At the r²SCAN+rVV10 level, a 2D sheet of ordered GeS1.5Te0.5 shows a N(E) within ~0.4 eV of EF of 0.201 states/eV per atom.
At the r2SCAN level, LaGa4Al (Cmcm, No. 63) shows a V/N of 20.2 Å^3/atom.
According to r²SCAN-L, Sn on the In site (Sn_{In}) (site 2 of 4) in In4N3P (P3m1, No. 156) (1 out of 16) (remark: doubtful: it includes the strain energy of another functional's geometry) has a ΔE_sub of 0.75 eV.
According to PBEsol, a neutral In vacancy (V_{In}) in Sr3PtIn3Sn2 (P31m, No. 157) (cell size N_atoms = 27) has a N(E) within ~0.4 eV of EF of 0.499 states/eV per atom.
At the PBEsol level, a (001) thin film of CoNi2 (~12 Å thick ({111} of the parent cubic lattice), outermost Ni replaced by Fe) shows a net spin moment of 1.42 μ_B/atom.
At the MGGAC level, Ge on the Ga site (Ge_{Ga}) in Ga3VO7 (R3m, No. 160) (1 out of 9) shows a theoretical largest eigenvalue gap in the neighborhood of the Fermi level of 2.618 eV and a theoretical E_LUMO − E_HOMO of 0.891 eV.
At the HSE06 level, Rh2Ga5 (P-1) shows a N(E) within ~0.4 eV of EF of 0.170 states/eV per atom.
According to SevenNet-0 (machine-learned potential), NbVMn2(110) surface (P4/mmm, No. 123) (thickness t = 8.3 Å) has a surface energy per unit area of 2.43 J m-2.
At the PBEsol level, BaLa4 (I4/mmm) shows a N(E) within ~0.4 eV of EF of 1.536 states/eV per atom.
At the r2SCAN level, MgPbSnSe3(11-20) surface (P3m1, No. 156) (thickness t = 6.2 Å) shows an E_vac − E_VBM of 4.67 eV.
According to HSE06, a (100) film of FeCo2Pt (about 7 Å thick, with Cu for the outermost Fe) has a theoretical energy gap of 0.00 eV.
At the PBEsol+DMFT level, CrPdAs(010) surface (Pnma, No. 62) (thickness t = 7.5 Å) shows a largest persistent d-electron local moment in the paramagnet of 4.252 μB and a maximum instantaneous local moment of a d shell of 4.353 μB.